Computed values

With DFT-PBEsol, we obtain for the tetragonal TiPd3(100) surface (I4/mmm, tetragonal) (3.9 Å slab) a surface energy γ of 2.1 J/m2.